| Compound | Symmetry | Case | Functional | Lowest zone-centre optic mode frequency (negative when imaginary) [cm^-1] |
|---|---|---|---|---|
| Ti2SiGe | P2/m | under biaxial strain of +3% in the (001) plane | GGA-PBE | 56.03 |
| TaCr2 | P6_3/mmc | under an applied pressure of 5 GPa | SevenNet-l3i5 (machine-learned potential) | 78.08 |
| β-GaN | - | [111] axis strained uniaxially by +1% | MACE-MPA-0 (machine-learned potential) | 488.0 |
| In2AlPAs2 | I-4m2 | - | LDA | 59.64 |
| PbGeSe4 | Cmmm | - | SevenNet-0 (machine-learned potential) | -54.86 |
| CdSbAlS4 | I-4 | - | PET-OMAD-S (machine-learned potential) | 47.56 |
| D022 TaAl3 | - | +2% axial strain along [110] at fixed cross-section | PET-OMat-S (machine-learned potential) | 165.1 |
| Sr2FeBiO6 | P4/mmm | - | SevenNet-l3i5 (machine-learned potential) | -91.45 |
| Hg2AsCl | R3m | - | LDA | 13.08 |
| MgHgZn2S4 | P3m1 | - | PET-OMat-S (machine-learned potential) | 35.25 |
| cubic InN | - | under biaxial strain of +3% in the (111) plane | WC | 416.7 |
| BP | P-6m2 | under biaxial strain of +2% in the (0001) plane | GFN1-xTB (tight binding) | -239.8 |